First-principles data

Formula & Space group & Theory & Remark & net magnetization [μB/atom] \\
\hline
PtInSi$_{2}$ & P2$_{1}$/c, #14 & r²SCAN & - & 0.0 \\
Fe$_{2}$W$_{2}$O$_{9}$ & Cmc2$_{1}$, #36 & HSE & - & 0.0 \\
SrLa2Re4O12 & Pmm2 & HSE & - & 0.0 \\
MnF$_{2}$ (manganese(II) fluoride) & Pbcn, #60 & r2SCAN+U+rVV10 & - & 0.0 \\
Zn$_{3}$AlCrN$_{4}$ & P2/m, #10 & r²SCAN & - & 0.0 \\
Ni$_{2}$SiTe$_{4}$ & C2/m, #12 & r2SCAN+rVV10 & - & 0.0 \\
Nb$_{3}$MoMn$_{8}$Sn$_{4}$ & Pm$\bar{3}$m, #221 & r²SCAN & - & 1.4 \\
NaRh$_{2}$NbO$_{6}$ & R$\bar{3}$, #148 & r²SCAN & - & 0.0 \\
TaPd$_{2}$Se$_{4}$ & Pbam, #55 & r2SCAN+rVV10 & - & 0.0 \\
CaMnFeThO$_{6}$ & P2$_{1}$, #4 & r²SCAN & - & 0.0 \\
Fe2SnGe & P6mm & r²SCAN & the magnetic order is undecided & 0.0 \\
CoSc$_{2}$VN$_{4}$ & P$\bar{1}$, #2 & r²SCAN & - & 0.0 \\
Co$_{2}$Zr$_{2}$TaN$_{5}$ & P$\bar{3}$m1, #164 & r²SCAN & the magnetic order is undecided & 0.4 \\
Y$_{4}$Zn$_{3}$In & R$\bar{3}$m, #166 & r²SCAN & - & 0.0 \\
ZnIn$_{2}$SiN$_{4}$ & P2$_{1}$, #4 & r²SCAN & - & 0.0 \\
Ge$_{2}$N & P2$_{1}$/c, #14 & r²SCAN & - & 0.0 \\